silicon interstitial in amorphous W₅₀Si₂₀N₃₀, optimized from starting points in the largest free-volume pockets, avg. over sites
functional: DFT-r2SCAN
remark: a learned potential made the glass
Bader charge of Si at its equilibrium site: 0.46 e
Si Bader volume at the local minimum: 11.6 Å^3
atomic magnetic moment of Si at a local energy minimum: 0 μ_B
nearest-neighbor distance of Si in the relaxed structure: 2.12 Å

hydroxylated (0001) surface of wurtzite ZnO with 5.6 bridging OH groups per nm², surface Zn atom (bonded to 3 O, and to O of the adsorbate; 1.3 Å below the adsorbate-free surface's top heavy atom; one of 2 alike) beside the adsorbed product of the step OH* + tBuOH → OtBu* + H2O, coverage 0.92 × 10¹⁴ cm⁻²
functional: HSE06 ΔSCF on r2SCAN+rVV10 geometries
remark: the slab has an unscreened polarization field; the slab's own field lowers the top's lines by roughly 0.2 eV against the substrate's; its calibration, in a metal, may not carry over; the product may have lower forms
BE(Zn 2p3/2) relative to E_vac of the surface prior to adsorption (single-line experimental calibration): 1024.37 eV

amorphous In-Zn oxide (In:Zn = 1:2), O atom (bonded to 1 In and 3 Zn; 2.72 Å from the defect) at an O vacancy holding one H (charge +1; as H on metal; the missing O was bonded to 1 In and 3 Zn; nearest metals Zn at 1.7 Å, In at 1.9 Å, Zn at 2.2 Å, Zn at 2.7 Å and In at 3.3 Å)
functional: HSE06 on r2SCAN geometries
remark: such values missed their lab check; a learned potential made the glass
¹⁷O quadrupole coupling constant (C_Q): -3.72 MHz

a-InGaZnO₄ obtained at a quenching rate of 270 K ps⁻¹, Zn atom (neighbours O at 1.80, 1.92 and 2.01 Å; nearest metal Ga at 3.08 Å; 2.19 Å from the defect) at an O vacancy with one H 3.7 Å away (charge 0; as H on metal; the missing O was bonded to 2 In and 1 Ga; the metals nearest to the vacant site are In at 2.0 Å, Zn at 2.2 Å, Zn at 2.6 Å, Zn at 2.7 Å and Ga at 2.9 Å)
functional: DFT-r2SCAN
remark: not checked against measurements; a learned potential made the glass; it may ionize in a larger cell; the isotropic part lacks core polarization
⁶⁷Zn isotropic hyperfine parameter A_iso: -2.5 MHz
smallest-magnitude principal value of the ⁶⁷Zn hyperfine tensor: 0.8 MHz
principal value of A(⁶⁷Zn) with the second-largest magnitude: -3.1 MHz
⁶⁷Zn hyperfine coupling A_zz (largest-magnitude principal value): -5.1 MHz

wurtzite GaN (P63mc), Li on Ga's site next to Zn on Ga's site, charge -1, spin 1, about Cs symmetry, nucleus: N with 3 Ga at 1.91 to 1.92 Å and 1 Zn at 2.03 Å, 5.32 Å from the atom with the most spin
functional: r2SCAN on HSE06 geometries
remark: in a test radical the isotropic part was over 25% off the all-electron value
isotropic hyperfine parameter A_iso of ¹⁴N: 6.01 MHz
¹⁴N dipolar HFCC A_dip (A∥ = A_iso + 2A_dip): 2.48 MHz

pristine copper (111) substrate, C atom (in C11H10Co2O5; bonded to O and Co) of the adsorbed product of the step CCTBA → CO* + C11H10Co2O5* (CCTBA dissociates at its Co-C bond), coverage 1.14 × 10¹⁴ cm⁻²
functional: r2SCAN+rVV10
remark: the product may have lower forms
d_C-O: 1.14 Å
d_C-Co: 1.76 Å
height relative to the topmost heavy atom of the surface before adsorption: 3.4 Å

cubic aluminum (Al) (Fm3̄m), substitutional Nb on the Al site at the 1/2⟨110⟩ 60° dislocation, b = 1/2⟨110⟩, line direction ⟨110⟩, slip plane (111), defect spacing of 8.5 Å along the line
functional: DFT-PBEsol
remark: the same calculation in r2SCAN missed its lab check; only the best place tried, as it's hardly bound or is repelled
segregation energy to the dislocation, sign chosen so that positive means attraction: -0.02 eV

BN (F-43m), N on B's site at the perfect screw dislocation, Burgers vector 1/2⟨110⟩, line along ⟨110⟩, lowest core structure found, one defect per 10.2 Å of line
functional: HSE06 on r2SCAN geometries
remark: not checked against measurements
(0/-1) transition level above the bulk valence band maximum for the defect in bulk material: 4.81 eV
(-1/-2) transition level above the bulk valence band maximum for the defect in bulk material: 5.40 eV

Al(N(CH₃)₂)3* → Al(N(CH₃)₂)2* + N(CH₃)₂* on the mixed Al/Sc-terminated (111) surface of Al₃Sc with 5.4 I/nm² preadsorbed, supercell area of 2.03 nm²
functional: harmonic transition-state theory on optB88-vdW//rev-vdW-DF2
remark: the same calculation in rev-vdW-DF2 missed its lab check on clean surfaces' barriers; the surface itself rearranges; may be too fast, as any rise to the separated fragments isn't counted
decadic logarithm of the forward rate coefficient in s⁻¹ at 200 °C: 4.5
decadic logarithm of the forward rate coefficient in s⁻¹ at 300 °C: 6.3
decadic logarithm of the forward rate coefficient in s⁻¹ at 400 °C: 7.6

threefold-coordinated Si atom with one dangling bond and three C neighbours, near the interface between SiO₂ and 4H-SiC(11̄00), 0.2 Å into the 4H-SiC from interface 1, total charge 0, reaction: Si• + HF → Si-F + H
functional: LC-ωPBE + transition-state theory with a kT/h prefactor
remark: one path at one site in one model; the released atom ends up bonded, not free; a higher saddle may be missing; the products have a lower arrangement; not checked against measurements
log10 k_−1 (k_−1 in s⁻¹, reverse step, ZPE-corrected) at 125 °C: 2.7
log10 k_−1 (k_−1 in s⁻¹, reverse step, ZPE-corrected) at 400 °C: 7.1

monoclinic ZrO2 (P21/c), La on Zr's site next to N on O's site, charge 0, on the O site with 4 Zr at 2.15 to 2.27 Å, atom: Zr with 6 O at 2.02 to 2.35 Å and 1 N at 2.11 Å, 2.1 Å from the defect
functional: HSE06 ΔSCF on r2SCAN geometries
remark: such values missed their lab check, which had only other elements
binding-energy shift of the Zr 3d photoemission peak from its position in the defect-free material: -0.37 eV

product complex of the gas-phase ligand exchange Hf(N(CH3)2)4 + SiH2Cl2 → Hf(N(CH3)2)3Cl + SiH2ClN(CH3)2, S = 0
functional: ωB97X-D3(BJ)
entropy difference ΔS vs. free reactants (298 K, 1 bar): -233.4 J/(mol K)
additional inter-reactant N–Si bond distance: 2.01 Å
bond order (Mayer) of the additional N···Si bonding interaction between the reactants: 0.58
Hirshfeld fragment charge (first reactant): 0.36 e

reaction Si2Cl6* → 2 SiCl3* on Si-terminated PtSi(011) (axes b < a < c) precovered with 3.8 PF3 per nm², supercell area of 1.58 nm²
functional: r2SCAN+rVV10//rev-vdW-DF2
remark: the same calculation in rev-vdW-DF2 missed its lab check on clean surfaces' barriers; the layer has a lower arrangement that the search missed; the surface itself rearranges; only an estimate, as no saddle converged; the clean surface's value is doubtful; it binds differently on the clean surface
E_TS(covered) − E_TS(clean), both relative to the gas phase: 0.55 eV

V₃Si as a non-crystalline solid, quenched from the melt, FM start, no thermal vibrations
functional: LDA + Kubo-Greenwood on PBEsol geometries
remark: the same calculation in PBEsol missed its lab check on glasses; a learned potential made the glass
spin-resolved residual resistivity, spin parallel to the initial moments: 300 μΩ-cm
ρ_0 of the antiparallel-spin channel alone, relative to the starting moments: 300 μΩ-cm

theta-Al2O3 (C2/m), Hf on Al's site next to N on O's site, charge -1, spin 1/2, on the Al site with 6 O at a mean 1.93 Å and the O site with 4 Al at a mean 1.93 Å, about Cs symmetry, nucleus: N with 3 Al at 1.80 to 1.95 Å and 1 Hf at 2.02 Å, part of the defect, 2.02 Å from the atom with the most spin
functional: DFT-HSE06
isotropic hyperfine parameter A_iso of ¹⁴N: 0.71 MHz
¹⁴N dipolar HFCC A_dip (A∥ = A_iso + 2A_dip): 0.27 MHz
¹⁴N NQCC: -1.43 MHz
EFG asymmetry (V_xx − V_yy)/V_zz: 0.06
spin-up minus spin-down electron count in the atom's Voronoi cell: 0.000 electrons
N_p↑ − N_p↓ in the atom's PAW sphere: -0.004 electrons

amorphous In-Ga-Zn-O (In:Ga:Zn = 1:4:1), Zn atom (bonded to 4 O; 2.31 Å from the defect) at interstitial H (charge +1; as a hydroxyl; nearest metals Ga at 2.3 Å, Zn at 2.3 Å, Ga at 2.4 Å, Ga at 2.5 Å and In at 2.8 Å)
functional: HSE06 on r2SCAN geometries
remark: such values missed their lab check; a learned potential made the glass
⁶⁷Zn C_Q: 29.7 MHz

hexagonal tungsten disulfide (WS₂) (P6₃/mmc), 2H phase, sheared along [1̄21̄0] on (101̄0), remaining stresses zero
functional: r2SCAN+rVV10
volumetric strain at a shear strain of 1.4%: 0.0 %
volumetric strain at a shear strain of 3.5%: 0.1 %
volumetric strain at a shear strain of 7%: 0.3 %
volumetric strain at a shear strain of 10.5%: 0.5 %

AlN(101̄0) with coadsorbed OH (one on each surface Al) and H (one on each surface N), etch step *Al + *OH + HCl(g) + H2O(g) → *Al-Cl + H2O(g) + H2O(g) (HCl turning OH into H2O, with H2O as the proton's relay), cell area 0.93 nm²
functional: r2SCAN+rVV10
remark: the saddle covers only a later part of the step; the surface is metastable, as it has a lower form
outward dipole moment of the cell at the TS relative to the unreacted surface: 0.11 e Å

w-Ga₀.₆₇Sc₀.₃₃N(0001) capacitor (Rh(111) electrodes, shorted, V = 0), single-domain ordered alloy film of 8 cation planes, less abundant cation in zigzag chains, atomically sharp contacts to fcc rhodium strained to the film, first plane at the interface P points away from
functional: r2SCAN+rVV10
remark: not checked against measurements
layer-projected DOS at the Fermi energy, cation layer 1: 0.057 per eV per cation
layer-projected DOS at the Fermi energy, cation layer 2: 0.0051 per eV per cation
layer-projected DOS at the Fermi energy, cation layer 3: 0.00074 per eV per cation
layer-projected DOS at the Fermi energy, cation layer 4: 0.00015 per eV per cation
layer-projected DOS at the Fermi energy, cation layer 5: 0.00038 per eV per cation
layer-projected DOS at the Fermi energy, cation layer 6: 0.0023 per eV per cation

amorphous In-Ga-Zn-O (In:Ga:Zn = 1:3:6), Zn atom (neighbours O at 1.88, 1.97 and 2.10 Å; H at 1.64 Å; nearest metal Zn at 2.64 Å; 1.61 Å from the defect) at an O vacancy holding one H (charge +1; as H on metal; the missing O was bonded to 1 Ga and 3 Zn; nearest metals Zn at 1.6 Å, Ga at 2.3 Å, Zn at 2.5 Å, Ga at 3.0 Å and Zn at 3.2 Å)
functional: LAK ΔSCF on r2SCAN geometries
remark: not checked against measurements; a learned potential made the glass; without the cell's charged background, about 0.2 eV higher per unit of positive charge
zinc 2p core-level binding energy minus its mean value in the film without defects: 0.24 eV

cubic triniobium aluminide (Nb₃Al) (Pm3̄n), unsupported 1.09-nm-thick nanosheet with (111) faces, made, 15-atomic-layer slab, Al termination on both surfaces, 300 K, current ∥ [12̄1]
functional: RPBE on rescaled r2SCAN geometries
remark: not checked against measurements
ballistic conductance per unit width for a Fermi level shift of -0.2 eV: 3.75 G₀/nm
ballistic conductance per unit width for a Fermi level shift of -0.1 eV: 3.48 G₀/nm
ballistic conductance per unit width for a Fermi level shift of +0.1 eV: 2.86 G₀/nm
ballistic conductance per unit width for a Fermi level shift of +0.2 eV: 2.68 G₀/nm

OH⁻ attack on an In(OH)₂(H₂O)-AsH₂ cluster representing InAs with In–As bond rupture in aqueous medium, 6 more waters included explicitly, 1 mol dm⁻³ etchant, proceeds by hydrolysis
functional: r2SCAN-D4/SMD//B3LYP-D4
remark: this method missed its lab check; the change with temperature is unreliable; the metal has fewer neighbors than in many solids, so may react far more easily than its film; the metal may hold too few waters; ωB97M-V's barriers on metals are below measured ones
log₁₀(k_TST/s⁻¹) per bond (80 °C, [etchant] = 1 M): -1.7

one Cd atom on free-standing monolayer 1H-WSe2 with a vacancy of one W and three of its Se neighbours (cut from the upper face)
functional: HSE06+rVV10 on r2SCAN+rVV10 geometries
remark: the same calculation in r2SCAN+rVV10 missed its lab check
E_ads at the most favorable site, referenced to the isolated atom, positive for binding: 1.35 eV
relative energy of the permeation transition state (reference: isolated atom): -0.93 eV
ΔE_min (ref. adatom on pristine sheet): -1.10 eV
transition-state energy for passing through the sheet, relative to an adatom on the pristine sheet: -0.69 eV

monoclinic (P21/c) Hf0.75Zr0.25O2 with Ca on 6.25% of the cation sites and compensating vacancies on 3.12% of the O sites, stress-free, one quasi-random Hf23Zr7Ca2O62 cell
functional: r2SCAN+rVV10
mass per unit volume: 8.686 g/cm³
effective polar optical phonon frequency: 342 cm^-1

diamond (carbon), carbon self-interstitial complexed with substitutional boron, ground-state structure at each charge state q
functional: DFT-HSE06
lowest eigenvalue of the elastic dipole tensor in charge state 0 (positive for lattice expansion): 13.9 eV
intermediate principal elastic dipole component, charge 0 (sign convention: positive = expansive): 21.7 eV
highest principal component of the elastic dipole tensor, P_max (charge state 0, positive for expansion of the host): 63.6 eV

ferroelectric orthorhombic hafnium oxide, carbon dopant on an oxygen site, O site, CN = 4 (Hf), d_avg = 2.18 Å, M = 1 μB (q = +5), 0 μB (q = +4)
functional: DFT-HSE06
remark: it has rearranged away from the named sites; one charge is never the lowest (negative U); an unsure charge correction; a lower structure may be missing; such values missed their lab check
emission FWHM at 0 K for electron capture in charge state +5: 0.65 eV

amorphous SiO₂ with a free OH density of 1.4 nm⁻², etch step (*O)2Si(OH)2 + H2O(g) → (*O)Si(OH)3 + *OH (H2O breaking the Si-O back bond, with a neighbouring group of the surface as the proton's relay; once the site has reacted with 1 H2O), reaction site: Si, initial bonds to O: 1.61, 1.62, 1.63 and 1.63 Å, bond broken: 1.63 Å, cell area: 1.45 nm²
functional: rev-vdW-DF2//r2SCAN+rVV10
remark: not checked against measurements; one patch of a glass that a learned potential made; one site of one small amorphous model; the surface is metastable, as it has a lower form
energy change on adsorption of the intact reactant (negative if bound): -0.56 eV
energy of reaction (infinitely separated reactants to product): -0.17 eV
reaction energy from separated reactants to product at the most favorable site found: -0.46 eV

pristine molybdenum (110) substrate, surface Mo atom (bonded to 10 Mo, and to O of the adsorbate; level with the adsorbate-free surface's top heavy atom) beside intact adsorbed 2,2,6,6-tetramethyl-3,5-heptanedione (enol), coverage 0.65 × 10¹⁴ cm⁻²
functional: r2SCAN+rVV10
shortest Mo-Mo bond distance: 2.62 Å
longest Mo–Mo bond: 3.18 Å
distance from surface Mo to the bonded O atom of the adsorbate: 2.10 Å

HfZrO4 (Pc), Cr on Hf's site, net spin 2 μB at charge 0 and 3 μB at charge -1
functional: DFT-r2SCAN
mass-weighted displacement ΔQ between charge states 0 and -1: 2.32 amu^½ Å
maximum atomic displacement between charge states 0 and -1: 0.23 Å

tetragonal (P42/nmc) HfO2 with Ba on 6.25% of the cation sites and Nb on 12.5% of the cation sites, stress-free, one quasi-random Hf26Nb4Ba2O64 cell
functional: r2SCAN+rVV10
remark: the tetragonal cell is distorted, and is tetragonal only on average
mass per unit volume: 9.433 g/cm³

silicon (Si), substitutional sulfur complexed with substitutional platinum, charge +1, spin 1/2, about C1 symmetry, nucleus: Si with 3 Si at 2.34 to 2.37 Å and 1 Pt at 2.35 Å, 2.35 Å from the atom with the most spin
functional: r2SCAN on HSE06 geometries
spin-up minus spin-down electron count in the atom's Voronoi cell: 0.188 electrons

clean GaAs(110), etch step *GaF2 + HF(g) → *GaF2-F + H (on 1 As), where F is shared with Ga (HF splitting its H-F bond; once the site has reacted with 2 HF), cell area 1.35 nm²
functional: r2SCAN+rVV10
change in the slab's outward dipole per simulation cell from the unreacted surface to the products before desorption: 0.00 e Å